Pt3Si2 (space group P-3m1), lattice fixed to that of Ir3Si2
functional: WC
electronic DOS in a window of about ±0.2 eV centered on the Fermi energy: 0.595 states/eV per atom

CHfSeZr (space group R3m), lattice fixed to that of HfZrCS
functional: GGA-PBEsol
electronic DOS in a window of about ±0.2 eV centered on the Fermi energy: 0.097 states/eV per atom
direction-averaged Drude plasma frequency: 1.575 eV
basal-plane Drude plasma energy ħω_p: 1.723 eV
unscreened plasma frequency along c: 1.226 eV
product of resistivity and electron mean free path, averaged over directions: 94.15 10⁻¹⁶ Ω m²
(ρλ)_ab: 79.62 10⁻¹⁶ Ω m²

CoGa2 (space group P4/mmm), +1% biaxial strain in the (110) plane
functional: r²SCAN
electronic DOS in a window of about ±0.2 eV centered on the Fermi energy: 0.512 states/eV per atom
average vF: 5.503 10⁵ m/s
direction-averaged Drude plasma frequency: 5.878 eV
product of resistivity and electron mean free path, averaged over directions: 9.462 10⁻¹⁶ Ω m²
strain energy: 2.208 meV/atom
avg. in-plane stress (+ = tension): 2.375 GPa

In4N3Sb (space group R3m)
functional: GGA-PBEsol
electronic DOS in a window of about ±0.2 eV centered on the Fermi energy: 0.210 states/eV per atom

Au2CaPd3 (space group P6/mmm)
functional: HISS
electronic DOS in a window of about ±0.2 eV centered on the Fermi energy: 0.274 states/eV per atom

CMgSc3 (space group Pm-3m)
functional: WC+SOC
electronic DOS in a window of about ±0.2 eV centered on the Fermi energy: 1.299 states/eV per atom

Cd5SSe3Te (space group I4mm)
functional: HSE
electronic DOS in a window of about ±0.2 eV centered on the Fermi energy: 0.053 states/eV per atom

Ge2SiSn (space group P3m1), +2% (0001) biaxial strain
functional: GGA-PBEsol
electronic DOS in a window of about ±0.2 eV centered on the Fermi energy: 0.094 states/eV per atom
strain energy: 8.304 meV/atom
avg. in-plane stress (+ = tension): 2.743 GPa

Sr2AgGa (space group Amm2)
functional: mBEEF
electronic DOS in a window of about ±0.2 eV centered on the Fermi energy: 0.799 states/eV per atom
average vF: 4.240 10⁵ m/s

InZn3 (space group I4/mmm), lattice fixed to that of Pd3In
functional: r²SCAN
electronic DOS in a window of about ±0.2 eV centered on the Fermi energy: 0.271 states/eV per atom

Mo4MgGeC2 (space group P-6m2)
functional: GGA-PBEsol
electronic DOS in a window of about ±0.2 eV centered on the Fermi energy: 0.501 states/eV per atom
G_Hill: 106.9 GPa
E_VRH: 266.8 GPa
C11: 316.8 GPa
C12: 87.38 GPa
C13: 122.8 GPa

AuCoCuSn (space group P3m1)
functional: vdW-DF3-opt1
electronic DOS in a window of about ±0.2 eV centered on the Fermi energy: 0.624 states/eV per atom
average vF: 3.550 10⁵ m/s

Al6CaPd (space group P4/mmm), -2.4% (001) biaxial strain
functional: GGA-PBEsol
electronic DOS in a window of about ±0.2 eV centered on the Fermi energy: 0.310 states/eV per atom
avg. in-plane stress (+ = tension): -2.457 GPa

Ni7Ge (space group Fm-3m)
functional: r²SCAN
electronic DOS in a window of about ±0.2 eV centered on the Fermi energy: 0.885 states/eV per atom
electron spin polarization in an energy window around EF: -61.80 %
highest spin moment of any atom: 0.851 μB

AuPd2V (space group P4/mmm)
functional: r²SCAN
electronic DOS in a window of about ±0.2 eV centered on the Fermi energy: 0.833 states/eV per atom
average vF: 4.317 10⁵ m/s

BiHfTi2 (space group P4/mmm), lattice fixed to that of Ti2TaBi
functional: WC
electronic DOS in a window of about ±0.2 eV centered on the Fermi energy: 1.133 states/eV per atom
average vF: 2.293 10⁵ m/s

NiSnP (space group F-43m)
functional: GGA-PBEsol
electronic DOS in a window of about ±0.2 eV centered on the Fermi energy: 0.641 states/eV per atom
average vF: 5.243 10⁵ m/s

Bi2Se5 (space group C2/m)
functional: r2SCAN+D3(BJ)
electronic DOS in a window of about ±0.2 eV centered on the Fermi energy: 0.068 states/eV per atom

GaPd2Sr (space group R-3m)
functional: DFT-LDA
electronic DOS in a window of about ±0.2 eV centered on the Fermi energy: 0.467 states/eV per atom
average vF: 6.165 10⁵ m/s

Ag2Rh5 (space group I4/mmm), [001] axis strained by +3%, remaining dimensions unchanged
functional: r2SCAN-L
electronic DOS in a window of about ±0.2 eV centered on the Fermi energy: 1.212 states/eV per atom

LaPt4Pd (space group F-43m)
functional: revTPSS
electronic DOS in a window of about ±0.2 eV centered on the Fermi energy: 0.572 states/eV per atom

Al5CuRh4 (space group P-6m2), lattice fixed to that of Ag4CuAl5
functional: r2SCAN+SOC
electronic DOS in a window of about ±0.2 eV centered on the Fermi energy: 0.629 states/eV per atom

C4Ta2TiW (space group Amm2)
functional: GGA-PBEsol
electronic DOS in a window of about ±0.2 eV centered on the Fermi energy: 0.549 states/eV per atom
G_Hill: 145.4 GPa
E_VRH: 374.2 GPa
νH: 0.287
longitudinal wave velocity of the polycrystalline aggregate: 6.309 km s⁻¹
transverse wave speed cT in a polycrystalline solid: 3.449 km s⁻¹

MgTi2Zr3 (space group P4/mmm)
functional: WC
electronic DOS in a window of about ±0.2 eV centered on the Fermi energy: 1.102 states/eV per atom

AuNNi2Zn (space group P4/mmm)
functional: DFT-LDA
electronic DOS in a window of about ±0.2 eV centered on the Fermi energy: 0.614 states/eV per atom

vanadium ditelluride (space group P-3m1)
functional: rVV10+SOC
electronic DOS in a window of about ±0.2 eV centered on the Fermi energy: 0.876 states/eV per atom
highest spin moment of any atom: 1.328 μB
maximum absolute m_orb over all atomic sites: 0.034 μB

Au3Si (space group Pm-3m)
functional: HSE
electronic DOS in a window of about ±0.2 eV centered on the Fermi energy: 0.306 states/eV per atom
average vF: 10.02 10⁵ m/s

RuSn2 (space group I4/mcm), -2% (110) biaxial strain
functional: BEEF-vdW
electronic DOS in a window of about ±0.2 eV centered on the Fermi energy: 0.742 states/eV per atom
strain energy: 11.97 meV/atom
avg. in-plane stress (+ = tension): -4.782 GPa

LaSiZn (space group I4_1md)
functional: optB88-vdW
electronic DOS in a window of about ±0.2 eV centered on the Fermi energy: 0.742 states/eV per atom

Ge3Y4Zn (space group P4/mmm)
functional: BLYP
electronic DOS in a window of about ±0.2 eV centered on the Fermi energy: 0.798 states/eV per atom

vanadium (space group Fd-3m)
functional: r²SCAN
electronic DOS in a window of about ±0.2 eV centered on the Fermi energy: 1.404 states/eV per atom
direction-averaged Drude plasma frequency: 3.487 eV
product of resistivity and electron mean free path, averaged over directions: 9.967 10⁻¹⁶ Ω m²
experiment: V (Im-3m): plasma energy = 5.29 eV (from infrared Drude fit, optical)

GeNi3 (space group P6_3/mmc), lattice fixed to that of Ni3Sn
functional: r2SCAN+SOC
electronic DOS in a window of about ±0.2 eV centered on the Fermi energy: 0.816 states/eV per atom